Calculated properties

Mg2Zn2Se3Te in P3m1 / DFT (PBE) (remark: without LO-TO splitting) / highest phonon wavenumber at q = 0 (without LO–TO splitting) 317 1/cm
Mn2GaSi in Pmn2_1, no. 31, ferromagnetic / DFT (PBE) / a-axis lattice constant 3.853 Å / cell parameter along the b axis 5.675 Å / cell parameter along the c axis 4.811 Å / mass density 6.557 g/cm3 / mean nearest-neighbour distance 2.422 Å
W3MoS2Te6 in Pm, at 4 GPa / PBE+D3(BJ) / longest center-to-vertex distance in the S coordination polyhedron 2.403 Å / relative volume variation -6.525 %
Ti4C3N in Pm-3m / r2SCAN meta-GGA (remark: doubtful: it includes the strain energy of another functional's geometry) / ΔH_f -1.30 eV/atom
NbNBr, sheet / DFT (PBE) / a-axis lattice constant 3.317 Å / mean nearest-neighbour distance 2.291 Å / geometric thickness (center to center of the outermost atoms) 2.733 Å
SnSi2O6 in C2, no. 5, +2.4% biaxial strain parallel to (010) / DFT (PBE) / computed direct band gap 3.351 eV
ordered W0.5Mo0.5PBr in P-6m2, no. 187 / rev-vdW-DF2 / a-axis lattice constant 3.224 Å / cell parameter along the c axis 12.41 Å / mass density 7.451 g/cm3 / mean nearest-neighbour distance 2.551 Å
ordered InSe0.5S0.5 in P3m1, no. 156 / PBE+D3(BJ) / mass density 5.099 g/cm3 / mean nearest-neighbour distance 2.598 Å / a-axis lattice constant 3.959 Å / cell parameter along the c axis 32.68 Å / average nearest-neighbor distance at the 4-coordinate In site 2.647 Å
Ti5MoIr6 in Pm, no. 6, -0.75% biaxial strain parallel to (010) / DFT (PBEsol) / a-axis lattice constant 5.367 Å / cell parameter along the b axis 4.461 Å / cell parameter along the c axis 7.365 Å / mass density 14.15 g/cm3 / mean nearest-neighbour distance 2.593 Å / shortest Mo–X distance (X in the first shell) 2.594 Å
NaAu3Se2 in P-3m1, no. 164 / revPBE / harmonic average of the effective mass of holes over crystal directions 0.402 m₀
Hf3Nb2N5 in R-3m, +0.5% uniaxial strain along [1-100] / DFT (PBEsol) / V/N 11.0 Å³ per atom
ScSnSbSe4, ultrathin sheet / DFT (PBE) (remark: doubtful) / CBM depth below vacuum 4.11 eV
La2RuAlO6 in P4/mmm, at 4 GPa / DFT (PBEsol) / density of states within about 0.2 eV of the Fermi energy 0.281 states/eV per atom
WMo2S6, ultrathin sheet, strained +1.2% along both in-plane axes / DFT (PBE) / CBM depth below vacuum 4.44 eV
α-Ta5Si3 in I4/mcm, no. 140, +1% biaxial strain parallel to (110) / DFT (PBEsol) / density of states within about 0.4 eV of the Fermi energy 0.371 states/eV per atom / E(ε) − E(0) 3.981 meV per atom / mean in-plane stress (negative in compression) 4.182 GPa
ordered SnS1.5Se0.5 in P3m1, no. 156, +1% biaxial strain parallel to (0001) / PBE+D3(BJ) / out-of-plane strain normal to (0001) -0.986 %
SrMg2P2 in P-3m1 / GW (G0W0@PBE) / computed direct band gap 2.975 eV
TaVO4 in P2_1/c, no. 14 / DFT (PBEsol) / mass density 7.512 g/cm3 / mean nearest-neighbour distance 1.982 Å / a-axis lattice constant 5.540 Å / cell parameter along the b axis 4.702 Å / cell parameter along the c axis 5.558 Å / β (conventional cell) 115.4 °
GeC in Pm, no. 6, under uniaxial strain of -1% in the [100] direction / DFT (PBE) / longest center-to-vertex distance in the Ge coordination polyhedron 2.241 Å
ordered Ge0.5Si0.5O2 in Fmmm, no. 69 / SevenNet-0 (machine-learned potential) / ΔH_f -2.19 eV/atom
zincite (ZnO), under uniaxial strain of +0.5% in the [0001] direction / Tersoff (force field) / E(ε) − E(0) 0.136 meV per atom / uniaxial tensile stress (negative in compression) 0.742 GPa
cubic Laves phase YRh2 / DFT (PBEsol) / a-axis lattice constant 7.447 Å / mass density 9.478 g/cm3 / mean nearest-neighbour distance 2.785 Å / shortest Y–X distance (X in the first shell) 3.088 Å / longest center-to-vertex distance in the Y coordination polyhedron 3.225 Å; vs measured: a = 7.488 Å (C15 Cu2Mg type)
Bi2Te3 in R-3m, no. 166, -0.75% biaxial strain parallel to (0001) / DFT-LDA / E(ε) − E(0) 0.822 meV per atom / mean in-plane stress (negative in compression) -0.540 GPa
In3Ga2P5 in I-4m2, -2.4% uniaxial strain along [100] / PET-MAD-S 1.6 (machine-learned potential) / V/N 23.1 Å³ per atom
ordered W0.5Mo0.5Se2 in P-6m2, no. 187 / PBE+D3(BJ) / V/N 19.8 Å³ per atom
SrZrNi4P4 in C2/m, no. 12, P = 3 GPa / r2SCAN meta-GGA / density of states within about 0.2 eV of the Fermi energy 0.303 states/eV per atom
MnCoPt6 in P4mm, no. 99 / PET-OMat-S (machine-learned potential) / bulk modulus K 202 GPa
ZrAl2 in Fd-3m / DFT-LDA / V/N 16.9 Å³ per atom
Sc2AgCuCl8 in P-4, +3% biaxial strain in the (110) plane / DFT (PBE) (remark: doubtful) / harmonic average of the effective mass of holes over crystal directions 7.468 m₀
MgTe in P6_3mc, no. 186, +3% [11-20] uniaxial strain, lateral dimensions fixed / DFT (PBEsol) / E(ε) − E(0) 4.750 meV per atom / uniaxial tensile stress (negative in compression) 1.515 GPa
MgScGaSnN4 in Pm / r2SCAN meta-GGA / bulk modulus K 147 GPa
Sn3N4 in P31c, no. 159 / HSE06 hybrid DFT / computed band gap E_g 1.55 eV; vs measured: Sn3N4 (γ, spinel, Fd-3m): band gap 1.55 eV